DFT results

r²SCAN+rVV10 predicts that Mn<sub>3</sub>SBr<sub>2</sub>Cl<sub>3</sub> (space group P1) has a volume of 23 Å3/atom.
DFT-r2SCAN gives Al<sub>8</sub>Mn<sub>4</sub>Eu (space group I4/mmm) a theoretical density of 4.70 g/cc, a ΔE vs. competing phases of 11 meV atom⁻¹, a cohesive energy of 3.69 eV atom⁻¹ and a Fermi-level density of states of 0.50 per eV per atom.